DFT results

1. C₂GeSi₃ in P3m1: rev-vdW-DF2 enthalpy of formation 0.12 eV atom⁻¹
2. HfO₆Sr₂Zr in Pmm2: PBE (remark: doubtful: it includes the strain energy of another functional's geometry) enthalpy of formation -3.33 eV atom⁻¹
3. brownmillerite In₂O₅Sr₂: RPBE (remark: doubtful: it includes the strain energy of another functional's geometry) enthalpy of formation -1.92 eV atom⁻¹
4. Mg₃Se₄Zn in R3̄m: PBEsol enthalpy of formation -1.04 eV atom⁻¹
5. GeO₈SiZr₂ in Cmmm: PBE (remark: doubtful: it includes the strain energy of another functional's geometry) enthalpy of formation -2.60 eV atom⁻¹
6. CGeHf₂ in Imm2: r²SCAN enthalpy of formation -0.20 eV atom⁻¹
7. MgO₆Sn₅ in P3m1: BLYP (remark: doubtful: it includes the strain energy of another functional's geometry) enthalpy of formation -1.24 eV atom⁻¹
8. CNTa₂Ti₄ in P3̄m1: r²SCAN+rVV10 (remark: doubtful: it includes the strain energy of another functional's geometry) enthalpy of formation -0.78 eV atom⁻¹
9. GeSiV₆ in Pm3̄: PBEsol enthalpy of formation -0.45 eV atom⁻¹
10. Pb₃S₂Se in Immm: PET-OMat-S (machine-learned potential) enthalpy of formation -0.55 eV atom⁻¹
11. BN₆Sc₂Y₃ in P3m1: r²SCAN enthalpy of formation -1.36 eV atom⁻¹
12. WPtS3Te in P3m1: PBE+D3(BJ) enthalpy of formation -0.15 eV atom⁻¹
13. Pb2SnNb3O9 in P-3m1: PBE (remark: doubtful: it includes the strain energy of another functional's geometry) enthalpy of formation -2.10 eV atom⁻¹
14. MoTe₄Ti in P6̄m2: r²SCAN+rVV10 (remark: doubtful: it includes the strain energy of another functional's geometry) enthalpy of formation -0.49 eV atom⁻¹
15. VReS3Se in P3m1: PBE+D3(BJ) enthalpy of formation -0.64 eV atom⁻¹
16. C₂CaGaSc in P4̄m2: PBEsol enthalpy of formation 0.75 eV atom⁻¹